DFT results

Formula; Symmetry; Theory; E_form [eV atom⁻¹]
NaBiTi₂O₆; No. 12; MACE-MPA-0 (machine-learned potential); -2.57
SrCa₃Pb₁₂; No. 229; r2SCAN; -0.42